{"compound": "monoclinic NbMoIr2Co4", "space_group": "Pm, No. 6", "system": "superlattice with 1/1 periodicity", "method": "LDA", "remark": "doubtful: it includes the strain energy of another functional's geometry", "enthalpy of formation [eV/atom]": -0.3}
{"compound": "Pd6CuAuIn2", "space_group": "C2", "system": "1 + 1 superlattice", "method": "LDA", "remark": "doubtful: it includes the strain energy of another functional's geometry", "enthalpy of formation [eV/atom]": -0.3}
{"compound": "orthorhombic MoP", "space_group": "Pnma, No. 62", "method": "PET-OMAD-S (machine-learned potential)", "enthalpy of formation [eV/atom]": -0.7}
{"compound": "tetragonal ordered BaTa0.5Nb0.5O3", "space_group": "P4/mmm, No. 123", "system": "superlattice with 1/1 periodicity", "method": "r²SCAN", "enthalpy of formation [eV/atom]": -3.2}
{"compound": "cubic Ti2RuIr", "space_group": "Fm-3m, No. 225", "method": "SevenNet-l3i5 (machine-learned potential)", "enthalpy of formation [eV/atom]": -0.8}
{"compound": "trigonal TiNbC", "space_group": "P-3m1, No. 164", "system": "superlattice with 4/4 periodicity", "method": "PBEsol+D3(BJ)-ATM", "enthalpy of formation [eV/atom]": -0.6}
{"compound": "Sb3S2", "space_group": "R-3m", "method": "SCAN+rVV10", "remark": "doubtful: it includes the strain energy of another functional's geometry", "enthalpy of formation [eV/atom]": -0.1}
{"compound": "cubic HfFeIrGa", "space_group": "F-43m, No. 216", "method": "r²SCAN", "enthalpy of formation [eV/atom]": -0.6}
{"compound": "rhombohedral Zr3Ta3AlIr", "space_group": "R3, No. 146", "system": "superlattice with 1/1 periodicity", "method": "HSE06", "remark": "doubtful: it includes the strain energy of another functional's geometry", "enthalpy of formation [eV/atom]": -0.3}
{"compound": "cubic Ca3MgC", "space_group": "Pm-3m, No. 221", "method": "HSE06", "enthalpy of formation [eV/atom]": 0.2}
{"compound": "B2 VRu", "space_group": "Pm-3m, No. 221", "method": "LDA", "remark": "doubtful: it includes the strain energy of another functional's geometry", "enthalpy of formation [eV/atom]": -0.2}
{"compound": "orthorhombic Zr2ZnN", "space_group": "Cmcm, No. 63", "method": "HSE06", "remark": "doubtful: it includes the strain energy of another functional's geometry", "enthalpy of formation [eV/atom]": -1.1}
{"compound": "Ta2WMn", "space_group": "P4/mmm", "method": "SevenNet-0 (machine-learned potential)", "enthalpy of formation [eV/atom]": -0.2}
{"compound": "monoclinic SrY2S4", "space_group": "P2/m, No. 10", "method": "HSE06", "enthalpy of formation [eV/atom]": -2.3}
{"compound": "orthorhombic ZnSiAsP", "space_group": "I212121, No. 24", "system": "superlattice with 1/1 periodicity", "method": "PBEsol", "enthalpy of formation [eV/atom]": -0.2}
{"compound": "Sc2SeSF2", "space_group": "P4mm", "system": "1 + 1 superlattice", "method": "PET-MAD-S 1.6 (machine-learned potential)", "enthalpy of formation [eV/atom]": -2.9}